Simulation summary

| Crystal | Symmetry | System | Theory | Result |
|---|---|---|---|---|
| Ag2GeS2Te | Imm2 | (1 0 0) surface plane, 4.1 Å thick film | SG4 | theoretical direct band gap 1.505 eV |
| Ca2PdAu | P21/m | (0 1 0) surface plane, 8.9 Å thick film | r²SCAN | work function Φ 2.99 eV |
| Ba2Cu3NiP8 | P-4m2 | - | PET-OMat-S (machine-learned potential) | bulk modulus B0 85 GPa |
| KGaPo2 | I4/mcm | (1 0 1) surface plane, 8.2 Å thick film | HISS | ionization energy 5.10 eV |
| Ir8Te3S9 | P1 | - | GGA-PBEsol | mass density 10.64 g/cc; mean nearest-neighbour (NN) spacing 2.371 Å; lattice constant a 6.214 Å; b-axis length 6.346 Å; unit-cell edge length c 8.747 Å; avg. distance from S to its 4 NNs 2.426 Å |
| IrPtSi | F-43m | As(Si), 1 out of 8 | r²SCAN | substitution energy E_sub 1.69 eV |
| PtAgF6 | R-3 | neutral H(i), 32-atom host supercell, chemical potentials taken from the elemental phases | r²SCAN | energy of formation -1.66 eV |
| Sc4Pd2Ag | R-3m | (0001) surface plane, 22.2 Å thick film | HSE | work function Φ 2.77 eV |
| CaIr2In7 | I4/mmm | - | r²SCAN | cell volume per atom 22.8 Å^3/atom |
| Ca4MgTe5 | R-3m | (11-20) surface plane, 8.8 Å thick film | HSE | surface energy γ 0.56 J/m² |
| HfTi5V2N4 | Pm | neutral Ti vacancy (site 3 of 5), 36-atom cell | r²SCAN | electronic density of states near the Fermi level (within about 0.4 eV) 0.577 states/eV per atom |
| SrCaSi | F-43m | (1 1 0) surface plane, 5.2 Å thick film | HSE12s | ionization energy 2.96 eV |